According to r2SCAN+rVV10, the band of the symmetric C-H stretch of CH3 bonded to N (6 modes per cell) at the reacting site after the step O-H* + Hf(NMe2)4 → O-Hf(NMe2)3* + HNMe2 on β-phase Si3N4 (0001) surface with areal densities of 6.0 OH/nm² and 6.0 NH/nm² (cell area 1.5 nm²) (remark: such values missed their lab check in r2SCAN+rVV10; the product may have lower forms) has a harmonic wavenumber (intensity-weighted mean) of 2950 cm-1, an anharmonic wavenumber (Morse estimate) of 2820 cm-1 and a harmonic wavenumber with D in place of H of 2118 cm-1.